Q: What does r2SCAN+rVV10 give for NaAgAl₂(CO₃)₂(OH)₄ [C2/m]?
A: The formation energy is -1.8 eV per atom.

Q: What does the study of adsorption in the RPA (on RPBE's orbitals and structures) give for the Cu₃Pt₂(0001) surface [R3̄m]?
A: The energy of CO on one atom less that at its best other site, in the RPA is 0.11 eV.

Task: estimate the r2SCAN meta-GGA result for Zr₅Si₂P₂ [Cmce].
Answer: density 5.78 g/cm³, energy above competing phases -7 meV/atom, cohesive energy 6.17 eV/atom and states at Fermi level 0.29 per eV per atom

Q: What does r2SCAN meta-GGA give for CuNi₇Si₄ [P6̄2m]?
A: The formation energy is -0.5 eV per atom.